DFT results

GGA-PBE run on CrV4TaO12 [Cmmm] finished: net magnetic moment = 0.39 μB per atom
r²SCAN run on SrLaFeO4 [Cmcm] finished: net magnetic moment = 0.00 μB per atom
rVV10 run on CuH4CoO4 [P-1] finished: net magnetic moment = 0.40 μB per atom
r²SCAN run on MnFePd6 [Fm-3m] finished: net magnetic moment = 1.18 μB per atom
r²SCAN run on MnBi2O4 [P4/ncc] finished: net magnetic moment = 0.00 μB per atom
AM05 run on MnFePtNi5 [Immm] finished: net magnetic moment = 1.19 μB per atom
HSE run on InMnO3 [P6_3/mmc], (0001) in-plane biaxial strain of -1.6% (remark: not the ground state) finished: net magnetic moment = 0.80 μB per atom
GGA-PBE run on Mn5Co3Pt2 [P4/mmm] finished: net magnetic moment = 2.02 μB per atom
SCAN run on Co2Pt2SiGe [P3m1] finished: net magnetic moment = 0.37 μB per atom
GGA-PBE run on Ta4Co2B [Fd-3m] finished: net magnetic moment = 0.18 μB per atom
PBE+U run on Ba2La2Ni4O11 [Cmmm] finished: net magnetic moment = 0.21 μB per atom
GGA-PBEsol run on RuAg3 [Cmmm] finished: net magnetic moment = 0.19 μB per atom
DFT-LDA run on Ni2CoAl [P3m1], at 2.5 GPa finished: net magnetic moment = 0.41 μB per atom
optB88-vdW run on RuOs [Cmmm], using the RuFe cell parameters finished: net magnetic moment = 0.00 μB per atom
GGA-PBE run on CaMnSe3 [I4/m], (110) in-plane biaxial strain of -0.75% (remark: not the ground state; doubtful: the cell's symmetry or starting geometry may have kept it from a lower structure) finished: net magnetic moment = 0.00 μB per atom
HSE run on Pb2TiRuO6 [Pmm2], +1.6% biaxial strain parallel to (001), zero out-of-plane strain finished: net magnetic moment = 0.20 μB per atom